La2PtSn2 (C2/m), (010) surface, 9.3 Å film; BEEF-vdW; work function: 3.67 eV
SrInP (Pnma), (100) surface, 14.8 Å film; HSE (remark: doubtful: this k-mesh is coarse for a metal); work function: 4.06 eV
U2W (I4/mmm), (100) surface, 5.1 Å film; HSE; work function: 3.23 eV
NiTiHf2 (P4/mmm), (110)-oriented surface, 11.0-Å-thick slab; GGA-PBEsol; work function: 3.92 eV
InCuPtMg (F-43m), (110)-oriented surface, 4.5-Å-thick slab; DFT-LDA; work function: 3.73 eV
Ta2Si (Pnma), (100) surface, 10.1 Å film; r²SCAN; work function: 3.76 eV
Pb3Ba, (0001) thin film, slab thickness of about 14 Å; GGA-PBEsol; work function: 3.21 eV
NiPdGe2 (P2_1/m), (010)-oriented surface, 5.3-Å-thick slab; GGA-PBEsol; work function: 4.49 eV
Cu4BaAs2 (R-3m), (10-10)-oriented surface, 4.8-Å-thick slab; HSE; work function: 3.63 eV
Sn2Ag8Mg (C2/m), (110)-oriented surface, 11.8-Å-thick slab; BEEF-vdW; work function: 4.38 eV
CuPt3 (P4/mmm), (110)-oriented surface, 3.9-Å-thick slab; vdW-DF2; work function: 5.91 eV
Ta2CN (P-6m2), (11-20)-oriented surface, 7.4-Å-thick slab; r²SCAN; work function: 4.58 eV
YBa2S3, (10-10) thin film, ~14 Å thick, indexed on the ordered crystal's axes, outermost Ba replaced by Pb; BLYP; work function: 3.32 eV
HfZr2NbN4 (R3m), (11-20) surface, 6.4 Å film; HSE03; work function: 2.93 eV
Al2Au2U (Cmme), (110)-oriented surface, 4.3-Å-thick slab; DFT-LDA (remark: not the ground state); work function: 4.40 eV
PtGeSb (P21/c), (001) surface, 8.8 Å film; r²SCAN; work function: 4.75 eV
In2Sc3Se6, (010) thin film, ~12 Å thick, indexed on the ordered crystal's axes, outermost In replaced by Al; HSE; work function: 5.32 eV
NbW4Mo (P3m1), (11-20) surface, 6.7 Å film; MS-B86bl; work function: 4.64 eV
Ga2FeY8 (C2/m), (110)-oriented surface, 9.5-Å-thick slab; r²SCAN; work function: 3.12 eV
plutonium (Pu) (Fddd), (010)-oriented surface, 9.7-Å-thick slab; r²SCAN; work function: 3.21 eV
KPtF6, (11-20) film, about 7 Å thick, with Cl for the outermost F; AM05; work function: 6.81 eV
Sc2SbTe (P4/mmm), (110)-oriented surface, 5.8-Å-thick slab; GGA-PBEsol (remark: doubtful); work function: 3.90 eV
Ti3Zr2Si4 (P2_1/c), (010)-oriented surface, 6.8-Å-thick slab; TM; work function: 3.30 eV
CuSrS2 (Cmcm), (001)-oriented surface, 6.8-Å-thick slab; r²SCAN; work function: 4.10 eV
BiSrK (P6_3/mmc), (10-10)-oriented surface, 20.4-Å-thick slab; WC; work function: 3.07 eV
Pd3Au2In2Sn (R3m), (11-20) surface, 11.1 Å film; HSE; work function: 4.46 eV
CoPtCu2 (I4/mmm), (100) surface, 3.6 Å film; MS-B86bl; work function: 4.67 eV
NaLuSe2 (R-3m), (10-10) surface, 10.4 Å film; r²SCAN; work function: 4.30 eV
α-dicobalt silicide, (110)-oriented surface, 4.4-Å-thick slab; GGA-PBEsol; work function: 4.80 eV
Ni2Pt (C2/m), (100)-oriented surface, 7.7-Å-thick slab; HSE (remark: doubtful: the cells may be in different spin or electronic states, so their differences needn't come from the stated change); work function: 4.30 eV
La2ScGe2 (P4/mbm), (100) surface, 7.5 Å film; HSE; work function: 2.44 eV
In4Cu5Ni3 (P-3m1), (10-10)-oriented surface, 3.7-Å-thick slab; vdW-DF3-opt2; work function: 4.35 eV